Calculated properties

Ba3SiO5 [I4/mcm], electrons; HSE06+SOC; highest power factor over relaxation time (300 K) 17 ×10¹⁰ W/(m K² s); highest power factor over relaxation time (600 K) 31 ×10¹⁰ W/(m K² s); highest power factor over relaxation time (900 K) 39 ×10¹⁰ W/(m K² s)
cubic Pt1 Sb1 Y1 [F-43m, No. 216], holes; r2SCAN+SOC (remark: The undoped crystal's own electrons and holes change the coefficient by 10 μV/K or more up to 10¹⁸ per cm³ at 600 K and up to 10¹⁹ at 900 K, and the second set's often at heavier doping and lower temperature too. Those values hang on the gap, and on giving electrons and holes the same relaxation time. HSE06 gives these bands a gap of 0.58 eV); highest power factor over relaxation time (300 K) 3.6 ×10¹⁰ W/(m K² s); highest power factor over relaxation time (600 K) 11 ×10¹⁰ W/(m K² s); highest power factor over relaxation time (900 K) 23 ×10¹⁰ W/(m K² s)
tetragonal Al3 B2 Ru4 [P4/mmm, No. 123], holes; HSE06+SOC; highest power factor over relaxation time (300 K) 0.00087 ×10¹⁰ W/(m K² s); highest power factor over relaxation time (600 K) 0.029 ×10¹⁰ W/(m K² s); highest power factor over relaxation time (900 K) 0.19 ×10¹⁰ W/(m K² s)
tetragonal Ag2HgI4, electron transport; r2SCAN+SOC; highest power factor over relaxation time (with a coefficient of at least 100 microvolt per K, 300 K) 1.9 ×10¹⁰ W/(m K² s); highest power factor over relaxation time (with a coefficient of at least 100 microvolt per K, 600 K) 6.5 ×10¹⁰ W/(m K² s)